DFT results

crystal, space group, method, volume per atom [Å^3/atom]
cubic Cs5Na24, I-43m, r2SCAN meta-GGA, 48